PbHgCu2S2Te2 [Fmm2, No. 42]
functional: MS-PBEl
near-Fermi-level density of states (DOS, window half-width ≈ 0.2 eV): 0.369 states/eV per atom

AlLaGe [P-6m2, No. 187]
functional: DFT-LDA
near-Fermi-level density of states (DOS, window half-width ≈ 0.2 eV): 0.160 states/eV per atom

InAu2Sb [Pm], +1.5% uniaxial strain along [010]
functional: r2SCAN+SOC
near-Fermi-level density of states (DOS, window half-width ≈ 0.2 eV): 0.386 states/eV per atom
avg. Fermi velocity vF: 9.085 10⁵ m/s
energy relative to the unstrained structure: 0.695 meV/atom
σ_uniaxial (tensile > 0): 0.489 GPa

V2NbC2 [R-3m, No. 166]
functional: GGA-PBEsol
near-Fermi-level density of states (DOS, window half-width ≈ 0.2 eV): 0.523 states/eV per atom
modulus of rigidity (Hill average): 137.5 GPa
VRH Young's modulus: 348.1 GPa
elastic stiffness c11: 483.6 GPa
elastic stiffness c12: 114.2 GPa
elastic stiffness c13: 148.7 GPa

Al2NiPt [I-4m2, No. 119]
functional: MS-PBEl
near-Fermi-level density of states (DOS, window half-width ≈ 0.2 eV): 0.236 states/eV per atom
avg. Fermi velocity vF: 7.819 10⁵ m/s

TiTe3 [Cmcm, No. 63]
functional: rev-vdW-DF2
near-Fermi-level density of states (DOS, window half-width ≈ 0.2 eV): 0.382 states/eV per atom

Cu3AsS4 [P-43m, No. 215], at p = 0.5 GPa
functional: GGA-PBEsol
near-Fermi-level density of states (DOS, window half-width ≈ 0.2 eV): 0.305 states/eV per atom

Al2Fe2La2C [C2/m, No. 12], +1.6% equibiaxial strain in (001), other strain components zero
functional: DFT-LDA
near-Fermi-level density of states (DOS, window half-width ≈ 0.2 eV): 0.726 states/eV per atom
energy relative to the unstrained structure: 5.726 meV/atom
average in-plane stress (σxx + σyy)/2 (tensile > 0): 3.121 GPa

CdPt3 [P4/mmm, No. 123], same cell size and shape as Pt3Au
functional: GGA-PBEsol
near-Fermi-level density of states (DOS, window half-width ≈ 0.2 eV): 1.106 states/eV per atom
avg. Fermi velocity vF: 3.550 10⁵ m/s
direction-averaged Drude plasma frequency: 6.223 eV
unscreened plasma energy in the basal plane: 7.034 eV
free-carrier plasma energy in the c direction: 4.151 eV
direction-averaged ρλ: 7.263 10⁻¹⁶ Ω m²

MoGe [Pm-3m, No. 221], same cell size and shape as MoSi
functional: GGA-PBEsol
near-Fermi-level density of states (DOS, window half-width ≈ 0.2 eV): 1.152 states/eV per atom

Ru2BaC2 [I4/mmm, No. 139], same cell size and shape as BaFe2C2
functional: HSE06 hybrid DFT
near-Fermi-level density of states (DOS, window half-width ≈ 0.2 eV): 0.458 states/eV per atom

PdRuNb [P63/mmc, No. 194]
functional: r2SCAN meta-GGA
near-Fermi-level density of states (DOS, window half-width ≈ 0.2 eV): 0.652 states/eV per atom
direction-averaged Drude plasma frequency: 4.367 eV
unscreened plasma energy in the basal plane: 4.085 eV
free-carrier plasma energy in the c direction: 4.882 eV
direction-averaged ρλ: 12.18 10⁻¹⁶ Ω m²
basal-plane ρλ: 13.71 10⁻¹⁶ Ω m²

NiCuTe [F-43m], -1% biaxial strain in the (001) plane
functional: GGA-PBEsol
near-Fermi-level density of states (DOS, window half-width ≈ 0.2 eV): 0.500 states/eV per atom
avg. Fermi velocity vF: 6.081 10⁵ m/s
energy relative to the unstrained structure: 1.122 meV/atom
average in-plane stress (σxx + σyy)/2 (tensile > 0): -0.963 GPa

La2ScZn [P4mm]
functional: GGA-PBEsol
near-Fermi-level density of states (DOS, window half-width ≈ 0.2 eV): 1.200 states/eV per atom
avg. Fermi velocity vF: 2.830 10⁵ m/s
modulus of rigidity (Hill average): 26.66 GPa
VRH Young's modulus: 64.98 GPa
elastic stiffness c11: 76.56 GPa
elastic stiffness c12: 19.23 GPa

Al4MgAgLa [P4/mmm, No. 123], same cell size and shape as LaAgMgIn4
functional: LDA (VWN)
near-Fermi-level density of states (DOS, window half-width ≈ 0.2 eV): 0.512 states/eV per atom

Sr2Mn2OSe2F2 [I4/mmm], at 12 GPa
functional: DFT-LDA
remark: doubtful
near-Fermi-level density of states (DOS, window half-width ≈ 0.2 eV): 0.518 states/eV per atom